First-principles data

[r²SCAN on r²SCAN+rVV10 geometries] adsorbate-free Ir(111), surface Ir atom (bonded to 9 Ir, and to N of the adsorbate; 0.1 Å above the adsorbate-free surface's top heavy atom; one of 3 alike) beside reacted Sn(NMe2)4 (split into C6H18N3Sn (on Ir) and C2H6N (on Ir)), coverage 0.98 × 10¹⁴ cm⁻² (remark: other products may be lower): Bader charge of Ir (ground state) = 0.09 e, Bader charge of Ir (with the core hole, counting its charge) = -0.07 e, range of the initial-state Ir 4f7/2 shifts over the like atoms (highest less lowest) = 0.37 eV